DFT results

low-k OSG Si-O scission by F⁻(aq) with NH4⁺(aq) (cluster model Si(OSiH3)2(CH3)-OSiH3) (explicit solvation by 3 extra waters, 1 molar etchant in preassociated form, associative channel) was studied in PBE0-D3(BJ)/SMD//B3LYP-D4 (remark: this method missed its lab check; the change with temperature is unreliable), where its log₁₀(k_TST/s⁻¹) per bond (80 °C, [preassociated etchant] = 1 M) equals -0.6.
the aqueous oxidation of the Si-Si bond of SiH(SiH3)F-SiH3 (a cluster model of silicon) by HO2⁻ (3 further explicit waters, etchant at 1 mol/L, multistep oxidation) was studied in PBE0-D3(BJ)/SMD//B3LYP-D4 (remark: this method missed its lab check; the change with temperature is unreliable; rough, as its top isn't a saddle), where its decadic logarithm of the Eyring–Polanyi rate per bond in s⁻¹ at 80 °C with etchant at 1 mol dm⁻³ equals 7.4.
Within r²SCAN-D4/SMD//B3LYP-D4, the rupture of the Si–N linkage of the Si(OH)2-NH moiety in a ring-shaped silicon nitride model cluster, Si(OH)2NH(SiH2NH)3, by HF in water (3 added explicit waters, c(etchant) = 1 mol/L, along the associative path) (remark: this method missed its lab check; the change with temperature is unreliable; ωB97M-V's Si-N barriers are far below those from measured etch rates) is found to have a decadic logarithm of the Eyring–Polanyi rate per bond in s⁻¹ at 80 °C with etchant at 1 mol dm⁻³ of 5.2.
Within r²SCAN-D4/SMD//B3LYP-D4, the aqueous oxidation of the Si-Si bond of Si(OSiH3)2(SiH3)-SiH3 (a cluster model of silicon under its native oxide) by peracetic acid (3 further explicit waters, etchant at 1 mol/L, multistep oxidation) (remark: this method missed its lab check; the change with temperature is unreliable) is found to have a decadic logarithm of the Eyring–Polanyi rate per bond in s⁻¹ at 80 °C with etchant at 1 mol dm⁻³ of 1.6.
hydrolytic Si–O cleavage facilitated by aqueous H2PO4⁻ in a Si(OSiH3)2(OH)-OSiH3 cluster representing SiO2 (3 added explicit waters, c(etchant) = 1 mol/L, along the associative path) was studied in r²SCAN-D4/SMD//B3LYP-D4 (remark: this method missed its lab check; the change with temperature is unreliable), where its decadic logarithm of the Eyring–Polanyi rate per bond in s⁻¹ at 80 °C with etchant at 1 mol dm⁻³ equals 2.5 and its decadic logarithm of the Eyring–Polanyi rate per bond in s⁻¹ at 160 °C with etchant at 1 mol dm⁻³ equals 2.4.
Within ωB97M-V/C-PCM//B3LYP-D4, the aqueous cleavage of the Si-O bond of Si(OH)3-OSn(OH)3 (a cluster model of a silicate of Sn) by H3PO4 (3 further explicit waters, etchant at 1 mol/L, associative path) (remark: this method missed its lab check; the change with temperature is unreliable; the metal has fewer neighbors than in many solids, so may react far more easily than its film; the metal may hold too few waters; forms with a further bridge, which can be much lower, were left out) is found to have a decadic logarithm of the Eyring–Polanyi rate per bond in s⁻¹ at 80 °C with etchant at 1 mol dm⁻³ of 5.1 and a decadic logarithm of the Eyring–Polanyi rate per bond in s⁻¹ at 160 °C with etchant at 1 mol dm⁻³ of 6.5.
the aqueous cleavage of the Si-N bond of Si(NH2)3-N(SiH3)2 (a cluster model of silicon nitride) by water (helped by H2PO4⁻) (3 further explicit waters, etchant at 1 mol/L, associative path) was studied in r²SCAN-D4/SMD//B3LYP-D4 (remark: this method missed its lab check; the change with temperature is unreliable; probably overstates the barrier, as another protonated group would leave first; a lower path may exist; ωB97M-V's Si-N barriers are far below those from measured etch rates), where its decadic logarithm of the Eyring–Polanyi rate per bond in s⁻¹ at 80 °C with etchant at 1 mol dm⁻³ equals -5.2 and its decadic logarithm of the Eyring–Polanyi rate per bond in s⁻¹ at 160 °C with etchant at 1 mol dm⁻³ equals -1.6.
the aqueous cleavage of the Hf-N bond of Hf(OH)3-NH2 (a cluster model of the oxidised surface of a nitride of Hf) by acid hydrolysis with H3O⁺ (3 further explicit waters, etchant at 1 mol/L, hydrolysis) was studied in PBE0-D3(BJ)/SMD//B3LYP-D4 (remark: this method missed its lab check; the change with temperature is unreliable; the metal has fewer neighbors than in many solids, so may react far more easily than its film; the metal may hold too few waters; ωB97M-V's barriers on metals are below measured ones), where its decadic logarithm of the Eyring–Polanyi rate per bond in s⁻¹ at 80 °C with etchant at 1 mol dm⁻³ equals 5.9 and its decadic logarithm of the Eyring–Polanyi rate per bond in s⁻¹ at 160 °C with etchant at 1 mol dm⁻³ equals 7.3.
the reaction in which Cl2 in water oxidizes the germanium–silicon bond of the SiGe model cluster Ge(SiH3)(OH)2-SiH3 (3 additional explicit water molecules, 1 M etchant, single-step oxidation) was studied in r²SCAN-D4/SMD//B3LYP-D4 (remark: this method missed its lab check; the change with temperature is unreliable; ωB97M-V's barriers for Ge and SiGe are far above those from measured etch rates), where its decadic logarithm of the Eyring–Polanyi rate per bond in s⁻¹ at 80 °C with etchant at 1 mol dm⁻³ equals 5.0.
the aqueous cleavage of the Si-O bond of Si(OH)2-O in the ring Si(OH)2O(SiH2O) (a cluster model of strained SiO2) by HF with H3O⁺ (explicit solvation by 3 extra waters, 1 molar etchant in preassociated form, associative channel) was studied in ωB97M-V/C-PCM//B3LYP-D4 (remark: this method missed its lab check; the change with temperature is unreliable), where its log₁₀(k_TST/s⁻¹) per bond (80 °C, [preassociated etchant] = 1 M) equals 5.6.
Within PBE0-D3(BJ)/SMD//B3LYP-D4, the aqueous cleavage of the Si-O bond of Si(OSi(OH)3)2F-OSi(OH)3 (a cluster model of SiO2) by acid hydrolysis with H3O⁺ (3 added explicit waters, c(etchant) = 1 mol/L, along the associative path) (remark: this method missed its lab check; the change with temperature is unreliable; probably too high, as the hydronium must stay beside the bond) is found to have a decadic logarithm of the Eyring–Polanyi rate per bond in s⁻¹ at 80 °C with etchant at 1 mol dm⁻³ of -2.5 and a decadic logarithm of the Eyring–Polanyi rate per bond in s⁻¹ at 160 °C with etchant at 1 mol dm⁻³ of -1.7.
the NH3-assisted H2O2 oxidation of the Si-Si bond of the Si model cluster SiH(SiH3)2-SiH3 in aqueous solution (3 additional explicit water molecules, 1 M preassociated etchant, stepwise oxidation) was studied in r²SCAN-D4/SMD//B3LYP-D4 (remark: this method missed its lab check; the change with temperature is unreliable), where its log₁₀(k_TST/s⁻¹) per bond (80 °C, [preassociated etchant] = 1 M) equals 3.7.